Calculated properties

- Si: the Si(001) surface with 2 N and 2 H added, structure f78387: PBEsol net change in energy since the start -1.76 eV